Calculated properties

* antiperovskite Sr3NSb, -3% biaxial strain in (001), no Poisson relaxation: r²SCAN mean nearest-neighbor separation 2.744 angstrom, d_min(Sb–first shell) 3.563 angstrom, maximum first-shell bond length around antimony 3.618 angstrom
* CdHg2Zn2S5 (space group I-4m2), on the lattice of CdHg2Zn2Se5: HSE06 mean nearest-neighbor separation 2.572 angstrom, avg. NN distance at the S site (4 neighbors) 2.591 angstrom
* BaPt2Li4 (space group I4/mmm), same cell size and shape as BaPt2Au4: r²SCAN mean nearest-neighbor separation 2.832 angstrom, avg. NN distance at the Li site (11 neighbors) 3.000 angstrom
* Cu5AgSi (space group P4/mmm), same cell size and shape as Pd5AgSi: r²SCAN mean nearest-neighbor separation 2.545 angstrom, average distance from the Cu site to its first coordination shell 2.664 angstrom